Computed values

crystal & symmetry & system & method & remark & result \\
\hline
SrPtGe2 & R-3m, no. 166 & - & vdW-DF3-opt1 & - & calculated band gap 0.0 eV \\
FeCoAl & P3m1 & - & WC & - & net magnetization 0.7 μB per atom \\
InBiO4 & Cmcm, no. 63 & - & HSE06 & - & calculated band gap 1.6 eV \\
MnCo7 & P-6m2, no. 187 & - & LDA & doubtful & orbital part of the moment on the most strongly magnetic element 0.028 μ_B; Poisson's ratio (Hill) 0.266; longitudinal acoustic velocity (polycrystalline average) 6.771 km s⁻¹; v_t (polycrystal) 3.822 km s⁻¹; elastic Debye temperature θ_D 590.1 K \\
Fe2Ni9Pb & P4/mmm, no. 123 & using the Fe2Ni9Ge cell parameters & MACE-MPA-0 (machine-learned potential) & - & K_0 259 GPa \\
Zr3Ir4Ge4 & Immm, no. 71 & - & r2SCAN & - & volume per atom 17 Å3/atom \\
TiCoCu & Cmcm & - & PBEsol & - & average DOS within approximately ±0.2 eV of the Fermi level 0.429 states/eV per atom \\
BaPdO3 & P6_3/mmc, no. 194 & - & PBEsol & - & electron effective mass m* 0.97 m_0 \\
C6H12N2O8 & P-1, no. 2 & - & HSE06+D3 & - & calculated lowest direct band-gap energy E_dir 5.489 eV \\
Cu2Au3Sb & Cmmm, no. 65 & - & HSE12s & - & lowest zone-center optical phonon frequency (negative if imaginary) 30.34 1/cm \\
TaVMo & Imma, no. 74 & applied [010]–[001] shear of +1.2% & MACE-MPA-0 (machine-learned potential) & - & total energy per atom referenced to zero strain 0.643 meV per atom; shear stress 1.082 GPa \\
HgMg4S5 & I-4 & +4.5% uniaxial strain along [110], other dimensions held & TASK & - & calculated lowest direct band-gap energy E_dir 3.565 eV \\
Ca2NiO3F & P4/nmm & - & r2SCAN & - & volume per atom 12 Å3/atom \\
Nb5WMn4 & P4/mmm, no. 123 & - & r2SCAN & - & calculated band gap 0.0 eV \\
TiNb2Mo3 & Cmmm, no. 65 & biaxial ε_∥ = +1.5%, (010) plane & PET-MAD-S 1.6 (machine-learned potential) & - & volume per atom 17 Å3/atom \\
PbAg2GeO4 & I222, no. 23 & - & SevenNet-0 (machine-learned potential) & - & volume per atom 15 Å3/atom \\
MoPtCo6 & P4/mmm, no. 123 & - & PET-OMat-S (machine-learned potential) & - & heat of formation 0.0 eV per atom \\
cupric chloride & - & 2D sheet & HSE03 & - & net magnetization 0.3 μB per atom \\
alpha-tetrathiafulvalene (C6H4S4) & P21/c & at 1 GPa & CAM-B3LYP & - & calculated lowest direct band-gap energy E_dir 5.017 eV \\
Ta5AlC2 & P-6m2, no. 187 & - & HSE06 & - & calculated band gap 0.0 eV \\
MoSTe & P63mc & - & r2SCAN+rVV10 & - & heat of formation -0.6 eV per atom \\
Ni3AuC & Pm-3m, no. 221 & - & SOGGA & - & average DOS within approximately ±0.2 eV of the Fermi level 0.953 states/eV per atom; spin polarization near the Fermi level 2.17 %; G_H 68.92 GPa; E_VRH 188.8 GPa; elastic tensor component C11 388.5 GPa; elastic tensor component C12 168.5 GPa \\
Cr3GaTiSe8 & R3m & spins up-up-down & HSE06 & - & calculated band gap 0.9 eV \\
ZrFe6Ge4Si2 & P6/mmm, no. 191 & - & PET-OMat-S (machine-learned potential) & - & G_H 77.43 GPa; E_VRH 194.3 GPa; Poisson's ratio (Hill) 0.255; longitudinal acoustic velocity (polycrystalline average) 5.598 km s⁻¹; v_t (polycrystal) 3.213 km s⁻¹; elastic Debye temperature θ_D 450.0 K \\
Sc2In2Al3N7 & Cm, no. 8 & -1.6% [010] uniaxial strain & r2SCAN & - & calculated band gap 2.2 eV \\
Co2ZnGa & I4/mmm, no. 139 & - & PBEsol & - & K_0 163 GPa \\
Sr3Rh7Cu2 & R-3m, no. 166 & external pressure of 2.5 GPa & r2SCAN+D3(BJ) & - & volume per atom 17 Å3/atom \\
HfZrCu2Ga2 & P-6m2, no. 187 & P-6m2-ordered, unlike-pair fraction 50% & r2SCAN+rVV10 & - & average DOS within approximately ±0.4 eV of the Fermi level 0.600 states/eV per atom \\
Zr2NbCo2 & Immm, no. 71 & - & r2SCAN & - & heat of formation -0.2 eV per atom \\
Fe2AlGe & Fmm2, no. 42 & - & PET-OMat-S (machine-learned potential) & - & v_t (polycrystal) 3.533 km s⁻¹; elastic Debye temperature θ_D 514.9 K \\
GdPt3Ge & P4mm, no. 99 & using the ScPt3Ge cell parameters & HSE06 & - & average DOS within approximately ±0.2 eV of the Fermi level 0.323 states/eV per atom; spin polarization near the Fermi level -7.67 %; G_H 68.50 GPa; E_VRH 179.5 GPa; elastic tensor component C11 245.0 GPa; elastic tensor component C12 145.3 GPa \\
Ba2OsP2 & I4/mmm, no. 139 & - & LDA & - & net magnetization 0.1 μB per atom \\